First-principles data

Crystal & Symmetry & Case & Theory & Result \\
\hline
Co1 Ga1 S7 Y3 & P6_3 & - & SevenNet-0 (machine-learned potential) & E_f -1.47 eV/atom \\
Ca2TeF2 & P-3m1 & - & DSH & calculated smallest direct gap 3.314 eV \\
Ge3 Se3 Sn2 Te2 & R-3m & - & r2SCAN & E_f -0.18 eV/atom \\
Mg1 P2 Pb1 & I-42d & [001] axis strained uniaxially by +0.8% & r2SCAN & harmonic average of the effective mass of holes over crystal directions 0.206 m0; median optical excitation energy 3.139 eV; strain energy 0.229 meV/atom; axial stress under uniaxial loading (tensile positive) 0.360 GPa \\